Computed values

Formula  Space group  Theory  Electron effective mass [electron masses]
CdMgSSe  P3m1  PBEsol  0.16
trigonal lead calcium iodide Pb₂CaI₆  P3m1  PBE+D3(BJ)  0.35